Simulation summary

Calculations on the aqueous cleavage of the Si-N bond of Si(OH)2-NH in the ring Si(OH)2NH(SiH2NH)3 (a cluster model of silicon nitride) by water (3 further explicit waters, in pure water, associative path) with r2SCAN-D4/SMD//B3LYP-D4 (remark: this method missed its lab check; a lower path may exist; ωB97M-V's Si-N barriers are far below those from measured etch rates) yield a Δ‡G at 25 °C (greatest increase from the reactants or any preceding local minimum) of 69.2 kJ mol⁻¹ and a log10 of the reaction rate per bond in 1/s from the Eyring equation for pure water at 25 °C of 0.7.